First-principles data

K₂Si₄O₉ wadeite by DD-r2SCANH → DD-r²SCANH Eg(min. direct) − Eg(fundamental) 0.38 eV
As₂O₃ [#220] by DD-r2SCANH with spin-orbit coupling → DD-r²SCANH Eg(min. direct) − Eg(fundamental) 0.00 eV